Computed values

| compound | system | method | result |
|---|---|---|---|
| calcium and tin co-doped GaN, hexagonal BN-like polymorph with planarity enforced, 12.5% and 12.5% of cation sites respectively | 0 GPa, Ga36Ca6Sn6N48 quasirandom supercell, single configuration | r2SCAN+rVV10 | mean Ga charge state from Bader partitioning, positive for electron loss 1.67 e; mean Sn charge state from Bader partitioning, positive for electron loss 2.11 e; mean Ca charge state from Bader partitioning, positive for electron loss 1.43 e; mean N charge state from Bader partitioning, positive for electron loss -1.69 e |
| zinc and titanium co-doped GaN, hexagonal BN-like polymorph with planarity enforced, 8.33% and 8.33% of cation sites respectively | in-plane cell vectors of the wurtzite phase's (0001) plane scaled by -2% biaxial strain, one special quasi-random Ga40Zn4Ti4N48 cell | r2SCAN+rVV10 | mean Ga charge state from Bader partitioning, positive for electron loss 1.69 e; mean Zn charge state from Bader partitioning, positive for electron loss 1.10 e; mean Ti charge state from Bader partitioning, positive for electron loss 2.06 e; mean N charge state from Bader partitioning, positive for electron loss -1.67 e |
| zinc blende GaN with Mg on 12.5% of the cation sites and W on 4.17% of the cation sites | stress-free, one quasi-random Ga40Mg6W2N48 cell | r2SCAN+rVV10 | mean Ga charge state from Bader partitioning, positive for electron loss 1.64 e; mean Mg charge state from Bader partitioning, positive for electron loss 1.69 e; mean W charge state from Bader partitioning, positive for electron loss 2.47 e; mean N charge state from Bader partitioning, positive for electron loss -1.68 e |
| GaN (wurtzite), Fe content 4.17% of cation sites | 0 GPa, Ga46Fe2N48 quasirandom supercell, single configuration | r2SCAN+rVV10 | mean Ga charge state from Bader partitioning, positive for electron loss 1.67 e; mean Fe charge state from Bader partitioning, positive for electron loss 1.54 e; mean N charge state from Bader partitioning, positive for electron loss -1.66 e |
| non-polar orthorhombic (Pbcn) Hf0.75Zr0.25O2 with Ga on 12.5% of the cation sites and compensating vacancies on 3.12% of the O sites | stress-free, one quasi-random Hf21Zr7Ga4O62 cell | r2SCAN+rVV10 | mean Ga charge state from Bader partitioning, positive for electron loss 2.01 e; mean Hf charge state from Bader partitioning, positive for electron loss 2.73 e; mean Zr charge state from Bader partitioning, positive for electron loss 2.70 e; mean O charge state from Bader partitioning, positive for electron loss -1.36 e |